DFT results

Pb3S2Br2, (001) film, about 8 Å thick (on the ordered crystal's own axes), with I for the outermost Br; DFT (PBEsol); calculated energy band gap: 1.6 eV